Formula  Case  Functional  Remark  Result
H-elimination step cyclo[CH2CH2CH2CH2CH2]* → cyclo[CH2CH2CH2CH2CH]* + H* on an Mo(111) slab  -  harmonic transition-state theory on optB88-vdW//rev-vdW-DF2  the same calculation in rev-vdW-DF2 missed its lab check on barriers  base-10 logarithm of the forward reaction rate constant in s⁻¹ at 200 °C 8.3; base-10 logarithm of the forward reaction rate constant in s⁻¹ at 300 °C 8.9; base-10 logarithm of the forward reaction rate constant in s⁻¹ at 400 °C 9.3; log10 of the reverse rate coefficient in s⁻¹ per surface site at 300 °C, for unit coverages of the reacting species 6.6; reactive sticking coefficient at 300 °C (log10) -1.4
*CH3C(C)C(CH2)(CH3)O → *CH3C(C)C(CH)(CH3)O + *H over Ru(0001)  -  harmonic transition-state theory on r²SCAN+rVV10//rev-vdW-DF2  the same calculation in rev-vdW-DF2 missed its lab check on barriers  base-10 logarithm of the forward reaction rate constant in s⁻¹ at 200 °C 7.6; base-10 logarithm of the forward reaction rate constant in s⁻¹ at 300 °C 8.6; base-10 logarithm of the forward reaction rate constant in s⁻¹ at 400 °C 9.3; log10 of the reverse rate coefficient in s⁻¹ per surface site at 300 °C, for unit coverages of the reacting species 6.5
reaction Rh(cyclo[CH2CH2CHCHCH2CHCHCH])(acac)* → Rh(acac)* + cyclo[CH2CH2CHCHCH2CHCHCH]* on Rh(111)  acac: acetylacetonate  harmonic transition-state theory on rev-vdW-DF2  this method missed its lab check on barriers; the path may rise further; only an estimate, as no saddle converged  base-10 logarithm of the forward reaction rate constant in s⁻¹ at 200 °C -2.9; base-10 logarithm of the forward reaction rate constant in s⁻¹ at 300 °C 0.2; base-10 logarithm of the forward reaction rate constant in s⁻¹ at 400 °C 2.4; log10 of the reverse rate coefficient in s⁻¹ per surface site at 300 °C, for unit coverages of the reacting species 2.4
CHNH2* fragmentation step giving NH2* + CH* on an Ir(111) slab  -  harmonic transition-state theory on optB88-vdW//rev-vdW-DF2  the same calculation in rev-vdW-DF2 missed its lab check on barriers  base-10 logarithm of the forward reaction rate constant in s⁻¹ at 200 °C 3.7; base-10 logarithm of the forward reaction rate constant in s⁻¹ at 300 °C 5.5; base-10 logarithm of the forward reaction rate constant in s⁻¹ at 400 °C 6.8; log10 of the reverse rate coefficient in s⁻¹ per surface site at 300 °C, for unit coverages of the reacting species 2.4